First-principles data

Task: estimate the DFT-HSE06 result for Ba2CdB2O6 (C2/m).
Answer: theoretical band gap Eg 5.05 eV